Task: estimate the DFT (r2SCAN) result for AuGaGeO5 in P-1.
Answer: volume 11.9 Å³/atom

Task: estimate the DFT (r2SCAN) result for ordered FeSn0.5Ge0.5 in P21.
Answer: volume 15.4 Å³/atom